Formula & Symmetry & System & Functional & Result \\
\hline
Cd₂ZnTe₃ & I4̄m2 & (001) in-plane biaxial strain of -1% & GGA-PBE & cell parameter a 4.512 angstrom; lattice parameter c 19.65 angstrom; crystallographic density D_x 5.589 g cm⁻³; mean nearest-neighbour distance 2.764 angstrom; minimum first-shell distance around Zn 2.695 angstrom; maximum first-shell bond length around zinc 2.695 angstrom \\
InGaPSb & P3m1 & at 1.5 GPa & GGA-PBEsol & cell parameter a 4.190 angstrom; lattice parameter c 6.909 angstrom; crystallographic density D_x 5.332 g cm⁻³; mean nearest-neighbour distance 2.464 angstrom \\